Calculated properties

Bi2CaZr (R-3m) (uniaxial [1-100] strain of +2.4%) was studied in DFT (PBEsol) (remark: without LO-TO splitting), where its highest zone-center phonon frequency equals 181 cm⁻¹.

Within PET-OMat-S (machine-learned potential), Ir2NbV (P4/mmm) is found to have a shear modulus (Hill average) of 121.9 GPa, a Young's modulus (Hill average) of 315.4 GPa, an elastic constant C11 of 444.7 GPa, an elastic constant C12 of 125.5 GPa, an elastic constant C13 of 185.0 GPa and an elastic constant C33 of 416.7 GPa.

Within PET-OMat-S (machine-learned potential), Al2Ga2P3Sb (Cm) is found to have a shear modulus (Hill average) of 39.59 GPa, a Young's modulus (Hill average) of 99.14 GPa, a highest zone-centre vibration of the computed cell of 432.0 cm⁻¹, a Poisson's ratio (Hill average) of 0.252, a Vickers hardness (empirical estimate) of 5.978 GPa and a longitudinal speed of sound in a polycrystal of 5.686 km/s.

V2S5 (P21/m) was studied in r²SCAN+D3(BJ), where its lattice constant a equals 7.506 Å, its lattice constant b equals 4.465 Å, its lattice constant c equals 8.393 Å, its density equals 3.098 g/cm³, its mean distance to the nearest neighbour equals 2.150 Å and its β of the conventional cell equals 91.98 °. In experiments on V2S5 (phase not stated), the density is 3 g/cm³ (specific gravity).

Within DFT (LDA), Ni3Ti (Fmmm) is found to have a density of states within about 0.4 eV of the Fermi level of 0.972 states/eV per atom.

Within PET-MAD-S 1.6 (machine-learned potential), NbVW (Imma) is found to have a lowest optical phonon at the zone centre (negative if imaginary) of 131.2 cm⁻¹.

C3GeSnV3 (Amm2) was studied in hybrid DFT (HSE06), where its lowest optical phonon at the zone centre (negative if imaginary) equals 55.75 cm⁻¹.

Within DFT (LDA), CsI2 (C2/m) ([010]–[100] shear strain: +6.75%) is found to have a calculated smallest direct gap of 1.465 eV.

Within hybrid DFT (HSE06), Bi2O5Zr (Cmc21) is found to have a calculated smallest direct gap of 3.870 eV.

NV2 (Pnnm) was studied in DFT (r2SCAN), where its formation energy equals -1.08 eV per atom. Experiment gives NV2 (P-31m) a formation enthalpy of -264.5 kJ/mol (298 K).

CaOsRuO6 (P312) was studied in DFT (r2SCAN) (remark: doubtful), where its density equals 6.182 g/cm³, its mean distance to the nearest neighbour equals 1.991 Å, its lattice constant a equals 5.208 Å, its lattice constant c equals 4.888 Å and its mean distance from the Ca site to its 6 nearest neighbours equals 2.387 Å.

Ti3C2V (P63/mmc) was studied in hybrid DFT (HSE06) (remark: without LO-TO splitting), where its highest zone-center phonon frequency equals 703 cm⁻¹.

Within RS-DDH, F6Li2Pb (P-31m) is found to have a calculated band gap of 7.30 eV.

As2CsMg2Rb (P4mm) was studied in DFT (PBEsol), where its volume equals 29.3 Å³ per atom.

Within r²SCAN+D3(BJ), ordered Mg0.4Zn0.6Te (I-4m2) is found to have a volume of 30.1 Å³ per atom.

MgCN2 (R-3m) was studied in vdW-DF, where its formation energy equals -0.87 eV per atom. Experiment gives MgCN2 (R-3m) a formation enthalpy of -60.3 kcal/mol, or -0.654 eV/atom (298 K).